Computed values

crystal, space group, method, result
C12H10N2O5Pb, Cc, r2SCAN+rVV10, elastic constant (C46) -3.2 GPa
CsPbAsCl₆, "P312, No. 149", r2SCAN+rVV10, volume 36 Å³ per atom
VCrRh2, P4/mmm, r2SCAN meta-GGA, nearest neighbours (Cr–Rh) 2.64 Å; nearest neighbours (V–Rh) 2.64 Å
La₂Ge₃Si, "Pmm2, No. 25", r2SCAN meta-GGA, formation energy -0.7 eV per atom